DFT results

| Compound | Space group | System | Theory | Remark | Result |
|---|---|---|---|---|---|
| Lu4NiGa12 | Im-3m, cubic | r2SCAN structure | r2SCAN + Boltzmann transport with a constant relaxation time | this method missed its lab check on Hall coefficients for a constant mean free path; the mean Hall coefficient's sign depends on the scattering that is assumed | ordinary RH at 295 K (low-field limit, negative if electron-like) -2.70 ×10⁻¹⁰ m³/C |
| SiCl3 + rearranged SiH3O⁺ + 2e⁻ channel in the electron ionization of gas-phase SiCl3(OSiH3) | - | - | B2GP-PLYP-D3(BJ)//ωB97X-D3(BJ) | not checked against measurements | thermochemical onset at 0 K 11.93 eV |
| aqueous Si(OH)3-OSiH3 + H2O2 reaction (Si–O cleaved, etchant O–O bond preserved, SiO2 cluster model) | - | 3 further explicit waters, etchant at 1 mol/L, associative path | DLPNO-CCSD(T)/CBS//B3LYP-D4 plus ωB97M-V/SMD solvation | this method missed its lab check; in ωB97M-V/SMD it lies below a neighboring minimum, so is no barrier from that side | activation free energy ΔG‡ from the isolated reactants to TS1 at 25 °C (H transfer with formation of the Si-O bond) 78.5 kJ mol⁻¹ |
| breaking of the Sc-N bond in a cluster model of ScN, Sc(OH)2(H2O)-NHSc(OH)2(H2O), on reaction with HF2⁻ in the aqueous phase | - | 3 further explicit waters, etchant at 1 mol/L, a path on which the metal first binds the new group | LC-ωPBE-D3(BJ)/SMD//B3LYP-D4 | this method missed its lab check; the metal has fewer neighbors than in many solids, so may react far more easily than its film; the metal may hold too few waters; ωB97M-V's barriers on metals are below measured ones; forms with a further bridge, which can be much lower, were left out | overall free-energy barrier ΔG‡ (25 °C, largest climb from the reactants or any earlier minimum) 50.1 kJ mol⁻¹; log10 of the per-bond transition state theory rate in s⁻¹ at 25 °C in 1 M etchant 4.0 |
| monoclinic HfO2 | P21/c | vacancy of O, charge +1, spin 1/2, on the O site with 3 Hf at a mean 2.08 Å, about C1 symmetry, nucleus: Hf with 6 O at 2.03 to 2.22 Å, 3.44 Å from the atom with the most spin | PBEsol on HSE06 geometries | - | net spin within the atom's Voronoi cell 0.182 electrons |
| TiN (100), bare | - | reaction [C4H7O]* + HfCl4 → Cl* + [C4H7O]HfCl3* at a full inhibitor layer of butanal (bound by butanal → C4H7O* + ½ H2; 5.6 per nm²), 1.78 nm² cell | optB88-vdW//r2SCAN+rVV10 | not checked against measurements; from a constrained structure, not a true saddle | ETS − E(separated reactants) 0.72 eV; activation energy from the adsorbed state 1.30 eV |
| bare Mo(110) versus amorphous SiO2 with 4.1 OH per nm² | - | initial uptake of bis(tert-butylimido)bis(dimethylamido)molybdenum after the inhibitor ethanol (100 Pa; a full layer wherever it stays), precursor at 10 Pa | transition-state theory on optB88-vdW//r2SCAN+rVV10 (no better than guessing on published processes) | r2SCAN+rVV10 missed its lab check on sticking probabilities; first steps on ideal surfaces, not a film's selectivity; one patch of a glass that a learned potential made; the limits are for a further step that takes 1 s or no time; the slab has a lower form; this approach missed its lab check on selectivity; uptake on Mo(110) is rough; uptake on SiO2 may be too high | lower limit of log10 r_uptake(Mo(110)) − log10 r_uptake(SiO2) at 150 °C -37.0; lower limit of log10 r_uptake(Mo(110)) − log10 r_uptake(SiO2) at 250 °C -32.1; lower limit of log10 r_uptake(Mo(110)) − log10 r_uptake(SiO2) at 350 °C -28.9; upper limit of the log10 uptake-rate ratio Mo(110)/SiO2 at 150 °C -20.9; upper limit of the log10 uptake-rate ratio Mo(110)/SiO2 at 250 °C -18.9; upper limit of the log10 uptake-rate ratio Mo(110)/SiO2 at 350 °C -17.5 |
| an adlayer of CHC on Si-terminated tetragonal WSi2(112) | - | 1.24 nm² cell | RPBE//rev-vdW-DF2 | not checked against measurements; the surface itself rearranges | integral formation energy per adsorbate at 0.8 nm⁻², CH4(g)/H2(g) references 3.03 eV; integral formation energy per adsorbate at 1.6 nm⁻², CH4(g)/H2(g) references 3.09 eV; integral formation energy per adsorbate at 4.8 nm⁻², CH4(g)/H2(g) references 3.63 eV; integral formation energy per adsorbate at 6.4 nm⁻², CH4(g)/H2(g) references 3.69 eV; integral formation energy per adsorbate at 8.0 nm⁻², CH4(g)/H2(g) references 3.81 eV; integral formation energy per adsorbate at 8.8 nm⁻², CH4(g)/H2(g) references 3.90 eV |
| ligand exchange [Ni(H2O)6]²⁺ + C9H6NO⁻ ⇄ [Ni(C9H6NO)(H2O)4]⁺ + 2 H2O in aqueous medium | - | ligand, in any protonation state: 8-hydroxyquinolinate | ωB97M-V/SMD//B3LYP-D4 with no outer waters | this method missed its lab check; the method's mean absolute error on like measurements is 8.1 log units | log10 of the stability constant at 25 °C 18.4; ΔG°_rxn(25 °C) -104.9 kJ mol⁻¹ |
| the gas-phase dissociative ionization e⁻ + RhH(PF3)3 → RhH(PF3)2⁺ + PF3 + 2 e⁻ | - | - | ωB97M-V//ωB97X-D3(BJ) | not checked against measurements | thermochemical onset at 0 K 9.57 eV |
| non-crystalline In-Ga oxide of metal composition In:Ga = 1:2 | - | O atom (bonded to 3 In and 1 Ga; 2.86 Å from the defect) at an O vacancy holding one H (charge -1; as H on metal; the missing O was bonded to 2 In and 1 Ga; nearest metals Ga at 1.5 Å, In at 2.0 Å, In at 2.4 Å, Ga at 3.0 Å and Ga at 3.4 Å) | HSE06 on r2SCAN geometries | such values missed their lab check; a learned potential made the glass; metals trap two of the electrons, and in HSE06 such forms are almost never as stable as charge +1 | nuclear quadrupole coupling constant C_Q of ¹⁷O 1.92 MHz |
| diamond cubic silicon | Fd-3m, cubic | Sb-Si pair (Sb_Si–Si_i), charge 0, spin 1/2, about Cs symmetry, nucleus: Si with 4 Si at 2.29 to 2.44 Å, part of the defect, 3.05 Å from the atom with the most spin | HSE06 | the isotropic part lacks core polarization | Fermi-contact hyperfine coupling a for silicon-29 -7.75 MHz; ²⁹Si anisotropic HFCC A_aniso (A∥ = A_iso + 2A_aniso) -7.99 MHz |